DD-RSH-CAM gives the point defect Mo_Ca in calcium difluoride [Fm-3m] (remark: this charge state isn't settled) a distance between Mo and its nearest neighbor F in the +1 charge state of 2.08 Å, a displacement of Mo from the lattice site in charge state +1 of 0.00 Å, a distance between Mo and its nearest neighbor F in the 0 charge state of 2.16 Å, a displacement of Mo from the lattice site in charge state 0 of 0.00 Å, a distance between Mo and its nearest neighbor F in the -1 charge state of 2.08 Å and a displacement of Mo from the lattice site in charge state -1 of 1.04 Å.
r²SCAN predicts that the point defect Mo_Mg in tetragonal magnesium difluoride has a distance between Mo and its nearest neighbor F in the +2 charge state of 1.94 Å, a displacement of Mo from the lattice site in charge state +2 of 0.00 Å, a distance between Mo and its nearest neighbor F in the +1 charge state of 2.05 Å, a displacement of Mo from the lattice site in charge state +1 of 0.01 Å, a distance between Mo and its nearest neighbor F in the 0 charge state of 2.09 Å and a displacement of Mo from the lattice site in charge state 0 of 0.00 Å.